Simulation summary

1. corundum (Al₂O₃), hydrogen interstitial neighboring interstitial oxygen: hybrid DFT (HSE06) (remark: the host may rearrange around H_i–O_i(-3)) transition level (−/3−) above Ev 6.53 eV, transition level (−/3−) below Ec 1.57 eV
2. Ag₂Al₂TeSe₃ (C2, monoclinic), vacancy on the silver sublattice: r2SCAN+rVV10 with HSE06 band edges acceptor level (0/−) above Ev 0.09 eV, acceptor level (0/−) below Ec 2.10 eV
3. Sr₂ZnP₂ (Cmc2₁, orthorhombic), lithium substitutional on zinc: r2SCAN+rVV10 with HSE06 band edges acceptor level (0/−) above Ev 0.02 eV, acceptor level (0/−) below Ec 1.52 eV
4. Lu₃Ga₅O₁₂ (Ia3̄d, cubic), interstitial gallium: hybrid DFT (HSE06) (remark: further charges may be stable) transition level (3+/+) above Ev 4.01 eV, transition level (3+/+) below Ec 1.19 eV, donor level (+/0) above Ev 5.18 eV, donor level (+/0) below Ec 0.03 eV
5. Hf₂RhIrAs₂ (Pm, monoclinic), selenium substitutional on arsenic, site 1b at 0.12 0.5 0.88: hybrid DFT (HSE06) donor level (+/0) above Ev 0.56 eV, donor level (+/0) below Ec 0.00 eV
6. PdSeO₃ (C2/m, monoclinic), chlorine substitutional on oxygen, site 4i at 0.11 0 0.87: hybrid DFT (HSE06) donor level (+/0) above Ev 1.24 eV, donor level (+/0) below Ec 0.95 eV
7. gamma-Sr₂GeSe₄, vacancy on the selenium sublattice, site 8c at 0.06 0.28 0.14: hybrid DFT (HSE06) (remark: further charges may be stable) double donor level (2+/+) above Ev 0.82 eV, double donor level (2+/+) below Ec 1.88 eV, donor level (+/0) above Ev 0.92 eV, donor level (+/0) below Ec 1.78 eV
8. MgTiIrAl (F4̄3m, cubic), germanium substitutional on aluminum: r2SCAN with HSE06 band edges donor level (+/0) above Ev 1.61 eV, donor level (+/0) below Ec 0.01 eV
9. hexagonal tungsten bronze-type AlF₃, beryllium substitutional on aluminum, site 4a at 0 0 0: hybrid DFT (HSE06) (remark: further charges may be stable) acceptor level (0/−) above Ev 1.58 eV, acceptor level (0/−) below Ec 8.68 eV
10. zinc-blende MgTe, vacancy on the tellurium sublattice: hybrid DFT (HSE06) transition level (2+/0) above Ev 1.75 eV, transition level (2+/0) below Ec 1.58 eV, acceptor level (0/−) above Ev 2.94 eV, acceptor level (0/−) below Ec 0.39 eV
11. ordered Hg₀.₅Zn₀.₅S (Cm, monoclinic), sulfur-on-zinc antisite defect, site 2a at 0.49 0 0.48: DD-RSH-CAM transition level (4+/3+) above Ev 0.36 eV, transition level (4+/3+) below Ec 1.55 eV, donor level (+/0) above Ev 0.83 eV, donor level (+/0) below Ec 1.08 eV
12. Bi₂O₃ (P2₁/c, monoclinic), carbon substitutional on oxygen, site 4e at 0.22 0.05 0.34: hybrid DFT (HSE06) (remark: further charges may be stable) transition level (4+/2−) above Ev 2.23 eV, transition level (4+/2−) below Ec 1.11 eV
13. Be₂Sn₂As₃P (C2, monoclinic), vacancy on the phosphorus sublattice: DD-RSH-CAM donor level (+/0) above Ev 0.55 eV, donor level (+/0) below Ec 0.83 eV, acceptor level (0/−) above Ev 0.87 eV, acceptor level (0/−) below Ec 0.51 eV
14. LiCa₇Ge₃H₃ (Pnma, orthorhombic), interstitial calcium: r2SCAN with HSE06 band edges (remark: further charges may be stable) double donor level (2+/+) above Ev 1.19 eV, double donor level (2+/+) below Ec 0.05 eV, donor level (+/0) above Ev 1.23 eV, donor level (+/0) below Ec 0.01 eV
15. chalcopyrite MgSnAs2 (I-42d), Sn on As's site: DD-RSH-CAM donor level (+/0) above Ev 0.35 eV, donor level (+/0) below Ec 1.11 eV, acceptor level (0/−) above Ev 1.03 eV, acceptor level (0/−) below Ec 0.44 eV
16. Zn₂Sn₂AsP₃ (C2, monoclinic), vacancy on the phosphorus sublattice, site 4c at 0.25 0.26 0.77: hybrid DFT (HSE06) (remark: further charges may be stable) donor level (+/0) above Ev 0.60 eV, donor level (+/0) below Ec 0.80 eV, acceptor level (0/−) above Ev 0.92 eV, acceptor level (0/−) below Ec 0.47 eV
17. scheelite-type LuVO₄, interstitial oxygen: hybrid DFT (HSE06) double donor level (2+/+) above Ev 0.76 eV, double donor level (2+/+) below Ec 3.41 eV, donor level (+/0) above Ev 1.14 eV, donor level (+/0) below Ec 3.04 eV, transition level (0/2−) above Ev 2.98 eV, transition level (0/2−) below Ec 1.20 eV
18. IrSb₂ (P2₁/c, monoclinic), vacancy on the iridium sublattice: r2SCAN with HSE06 band edges donor level (+/0) above Ev 0.32 eV, donor level (+/0) below Ec 0.44 eV, acceptor level (0/−) above Ev 0.47 eV, acceptor level (0/−) below Ec 0.29 eV
19. Cu₂HgSiTe₂S₂ (C2, monoclinic), nitrogen substitutional on tellurium: hybrid DFT (HSE06) acceptor level (0/−) above Ev 0.02 eV, acceptor level (0/−) below Ec 0.99 eV
20. BeCdSi₂P₄ (I4̄, tetragonal), vacancy on the beryllium sublattice: hybrid DFT (HSE06) (remark: further charges may be stable) double donor level (2+/+) above Ev 0.43 eV, double donor level (2+/+) below Ec 1.63 eV
21. AgAlSiSe₄ (I4̄, tetragonal), silicon-on-aluminum antisite defect: hybrid DFT (HSE06) transition level (+/−) above Ev 2.16 eV, transition level (+/−) below Ec 0.78 eV
22. La₂MgTiO₆ (P2₁/c, monoclinic), niobium substitutional on titanium: r2SCAN with HSE06 band edges (remark: further charges may be stable) donor level (+/0) above Ev 4.16 eV, donor level (+/0) below Ec 0.78 eV
23. wurtzite ZnO, copper substitutional on zinc neighboring interstitial zinc: DFT (r2SCAN) (remark: Cu_Zn–Zn_i(+2) has rearranged away from the named sites) double donor level (2+/+) above Ev -0.37 eV
24. alpha-quartz SiO2 (P3221), As on Si's site next to C on O's site: PBE0 (remark: As_Si–C_O(+1) can rearrange into a lower defect; As_Si–C_O can rearrange into a lower defect) donor level (+/0) above Ev 3.39 eV
25. Sm2CoScO6 (P21/c), Zr on Sc's site: hybrid DFT (HSE06) (remark: further charges may be stable; 4f levels left out) donor level (+/0) above Ev 3.33 eV, donor level (+/0) below Ec 0.97 eV
26. BaSr₂As₂ (P3̄m1, trigonal), hydrogen interstitial: DD-RSH-CAM transition level (+/−) above Ev 1.32 eV, transition level (+/−) below Ec 1.00 eV
27. Sc₂Mo₃O₁₂ (Pbcn, orthorhombic), vanadium substitutional on scandium: DD-RSH-CAM (remark: further charges may be stable) double acceptor level (−/2−) above Ev 6.91 eV, double acceptor level (−/2−) below Ec 0.48 eV
28. InGaZnO₄ (P2/m, monoclinic), magnesium substitutional on zinc neighboring a vacancy on the oxygen sublattice, an ordered alloy: DFT (r2SCAN) transition level (2+/0) above Ev 1.54 eV
29. NaZnP (P4/nmm, tetragonal), interstitial phosphorus: r2SCAN with HSE06 band edges transition level (+/−) above Ev 0.69 eV, transition level (+/−) below Ec 1.07 eV
30. La₃ONS₂ (C2/m, monoclinic), vacancy on the oxygen sublattice: DD-RSH-CAM (remark: further charges may be stable) double donor level (2+/+) above Ev 2.27 eV, double donor level (2+/+) below Ec 1.15 eV
31. Sr₄Nb₂O₉ (P6₃/m, hexagonal), manganese substitutional on niobium: r2SCAN with HSE06 band edges double donor level (2+/+) above Ev 0.21 eV, double donor level (2+/+) below Ec 5.21 eV
32. MgO (Fm-3m), B on Mg's site next to Na on Mg's site: PBE0 donor level (+/0) above Ev 0.70 eV, acceptor level (0/−) above Ev 6.73 eV, double acceptor level (−/2−) above Ev 6.81 eV